{"formula": "amorphous SiO2 with 4.1 OH per nm²", "case": "reaction O-H* + GeH4 → O-GeH3* + H2, 1.45 nm² cell", "xc": "HSE06-D3(BJ)//r2SCAN+rVV10", "remark": "r2SCAN+rVV10 missed its lab check on barriers; one patch of a glass that a learned potential made; the slab has a lower form", "transition-state energy (relative to the separated reactants) [eV]": 1.41}